First-principles data

| compound | space group | system | functional | remark | result |
|---|---|---|---|---|---|
| R-niobium(V) oxide | - | (010)-plane biaxial strain: -1% | r²SCAN | - | hole eff. mass (directional harmonic avg.) 1.899 m0; E<sub>strain</sub> 2.837 meV per atom; average in-plane normal stress (+ tensile, − compressive) -3.017 GPa |
| C<sub>22</sub>H<sub>15</sub>F<sub>2</sub>O<sub>6</sub>P | P1 | - | HSE06+D3(BJ) | - | computed minimum direct energy gap 4.632 eV |
| ordered AlP<sub>0.625</sub>As<sub>0.375</sub> | Amm2 | ordered, space group Amm2, 54% unlike pairs | HSE | - | ρ 2.889 g/cc; average nearest-neighbor distance ⟨d<sub>NN</sub>⟩ 2.391 Å; lattice constant a 3.927 Å; b 7.855 Å; c lattice constant 22.19 Å |
| LiTaPt<sub>2</sub> | P4/mmm | - | HSE | - | density of electronic states g(E) within roughly 0.2 eV on either side of the Fermi level 0.374 states/eV per atom |
| Zr<sub>2</sub>CrWTa<sub>4</sub>C<sub>8</sub> | P-1 | (001)-plane biaxial strain: +3% | GGA-PBEsol | - | density of electronic states g(E) within roughly 0.4 eV on either side of the Fermi level 0.367 states/eV per atom; DOS spin polarization near E<sub>F</sub> 5.01 %; maximum spin magnetic moment on a single atom 1.966 Bohr magnetons; E<sub>strain</sub> 37.18 meV per atom; average in-plane normal stress (+ tensile, − compressive) 17.13 GPa |
| Al<sub>2</sub>Ga<sub>2</sub>BP<sub>5</sub> | R3m | ordered, space group R3m, 0% unlike pairs | GGA-PBEsol | - | configurational energy relative to the ordered R3m structure containing 43% unlike pairs 0.195 meV per atom |
| CaNiBr6 | R-3 | - | HSE | - | volume 28.2 A^3/atom |
| rock salt neptunium nitride | - | - | LDA | - | volume 13.4 A^3/atom |
| Cu<sub>3</sub>AuS<sub>2</sub> | R32 | under uniaxial strain of +4.5% in the [0001] direction, other dimensions fixed | N12-SX | - | computed VBM–CBM gap 2.12 eV |
| CaZn<sub>2</sub>O<sub>3</sub> | P3m1 | - | r²SCAN | - | ρ 4.441 g/cc; average nearest-neighbor distance ⟨d<sub>NN</sub>⟩ 2.003 Å; lattice constant a 3.371 Å; c lattice constant 8.316 Å; mean Ca-site bond distance (CN = 4) 2.180 Å |
| ErLuNi<sub>2</sub>Ga<sub>4</sub> | Amm2 | - | MACE-MPA-0 (machine-learned potential) | - | volume 16.7 A^3/atom |
| rhombohedral bismuth ferrite | R3c | shear strain of +5.4% between the [0001] and [11-20] directions | r²SCAN | doubtful: two programs disagree under PBEsol | hole eff. mass (directional harmonic avg.) 2.058 m0 |